Computed values

1. Sn2CGe in P-6m2: rev-vdW-DF2 mean atomic volume 21.3 Å³ per atom
2. Ti4Al2CN in P-3m1, +2.25% biaxial strain parallel to (0001): PBE mean atomic volume 14.1 Å³ per atom